Calculated properties

Compound; Symmetry; System; Theory; Remark; Result
Mg2SSe; P-4m2; -; LAK; -; calculated bandgap energy 3.87 eV
fcc Ti (001); -; 4.1 Å thick film; DFT-PBEsol; -; "average distance from each atom to its closest neighbor 2.692 Å; film thickness (nucleus to nucleus) 1.770 Å; minimum distance between any two atoms 2.692 Å"
Ge3Sn (11-20); R3m; H-terminated 8.5 Å slab; optB86b-vdW; -; electron affinity (EA) 4.03 eV
TiW4 (0001); R-3m; 4.6 Å thick film; DFT-PBE; -; "average distance from each atom to its closest neighbor 2.495 Å; film thickness (nucleus to nucleus) 3.183 Å; minimum distance between any two atoms 2.438 Å"
HfWNi4; -; (100) film, about 8 Å thick ({001} on the underlying tetragonal axes), with Fe for the outermost Ni; DFT-PBEsol; -; electron work function 4.36 eV
Ag3Zn; C2/m; -; DFT-PBE; -; "DOS within ~0.2 eV of E_F 0.244 states/eV per atom; average Fermi velocity 12.02 10⁵ m/s"
RuRhCoAl3 (010); Amm2; 4.1 Å thick film; DFT-PBEsol; -; DOS within ~0.2 eV of E_F 1.106 states/eV per atom
Cd4SSe3 (010); Cm; 8.5 Å thick film; DFT-PBEsol; -; surface energy σ 0.31 J/m2
Ga2S2Se (010); Cc; 6.6 Å thick film; rev-vdW-DF2; doubtful: it includes the strain energy of another functional's geometry; surface energy σ 0.46 J/m2
Mg3ZnS4; P-43m; -; DFT-PBEsol; -; heat of formation -1.26 eV/atom
cooperite (PtS); -; (101) surface, 6.0 Å thick film; DFT-r2SCAN; -; surface energy σ 0.88 J/m2
TaMoC2; P-6m2; neutral Ta-on-Mo antisite defect (Ta(Mo)), 36 atoms per supercell; DFT-PBEsol; -; DOS within ~0.4 eV of E_F 0.544 states/eV per atom